{"compound": "Ni9Al2Si", "space_group": "P4/mmm", "system": "at 1.5 GPa", "method": "SCAN", "DOS within ~0.4 eV of EF [states/eV per atom]": 0.867}
{"compound": "YPt3B2", "space_group": "P6/mmm", "method": "HSE06", "remark": "without LO-TO splitting", "highest-frequency Γ mode without LO–TO splitting [cm⁻¹]": 546}